DFT results

## Co2AgCu4 intermetallic (R3m), cobalt-site gold (site 1 of 2), 25% Au-doped
DFT (LDA) results
density of electronic states g(E) within roughly 0.4 eV on either side of the Fermi level: 0.672 states/eV per atom
spin polarization P close to the Fermi level: -50.92 %
M_tot per cell: 4.524 μ_B
maximum local spin moment: 1.505 μ_B

## Mg3AgCu2 (P4/mmm), neutral Cu vacancy, 24-atom cell, from the pure elements
PET-OMAD-S (machine-learned potential) results
formation enthalpy: 0.43 eV

## BiF2Cl(0 0 1) slab (Cmcm), film 10.8 angstroms in thickness
DFT-HSE06 results
specific surface energy: 0.21 J/m^2

## HfTeHI (R3m), 2D sheet, 2 ML
rVV10 results
cleavage energy Ecl: 0.48 J/m^2

## MgNbPt2 intermetallic (P4/mmm)
DFT-PBEsol results
density of electronic states g(E) within roughly 0.4 eV on either side of the Fermi level: 0.417 states/eV per atom

## ordered In2Si0.5Ge0.5O (C2)
DFT-HSE06 results
remark: doubtful: the average over energy may be far from the value at the Fermi level itself, and can even change the other way
density of electronic states g(E) within roughly 0.4 eV on either side of the Fermi level: 0.097 states/eV per atom

## LaY5Al4 intermetallic (P4/mmm), (1 0 1) surface, film 10.5 angstroms in thickness
MGGAC results
workfunction: 3.63 eV

## LaRu intermetallic (P6_3/mmc)
HSE03 results
remark: doubtful
density of electronic states g(E) within roughly 0.4 eV on either side of the Fermi level: 0.407 states/eV per atom

## Mg3Pd5AuZn3 intermetallic (Imm2)
DFT-r2SCAN results
bulk modulus B: 128 GPa

## Nb14WFe intermetallic (P4/mmm), neutral iron on the niobium site (site 1 of 5), 32-atom cell, chemical potentials of the pure elements
DFT-HSE06 results
remark: doubtful: it includes the strain energy of another functional's geometry
formation enthalpy: 1.52 eV

## PbGe3Si14C2 (Pm)
DFT-PBEsol results
Ge2Si7C–Pb2Si7C mixing energy (R3m endmembers as reference): 35.49 meV per atom

## neptunium sulfide (NpS2) (P4/nmm), sulfur-site arsenic (8-fold site), on 1 of 16 sublattice sites
DFT (LDA) results
remark: doubtful: it includes the strain energy of another functional's geometry
substitution energy E_sub: 0.34 eV

## HfNb2Mo8 intermetallic (C2/m), (1 0 0) surface, film 7.8 angstroms in thickness
rev-vdW-DF2 results
workfunction: 4.25 eV

## Pd3In intermetallic (P6_3/mmc), (0001) surface, film 6.8 angstroms in thickness
DFT-r2SCAN results
avg. NN distance rNN: 2.790 Å
vertical distance between the film's topmost and bottommost nuclei: 4.517 Å
shortest interatomic distance d_min: 2.786 Å

## ordered Zr2Ge0.5Si0.5 (P4/mcc)
DFT-PBEsol results
minimum optical phonon frequency ω_min at the Γ point (imaginary modes negative): 129.2 cm^-1

## ordered In0.75Ga0.25Te0.125Se0.875 (Cm)
r2SCAN+D4+SOC results
remark: doubtful: it includes the strain energy of another functional's geometry
formation energy from the elements: -0.63 eV per atom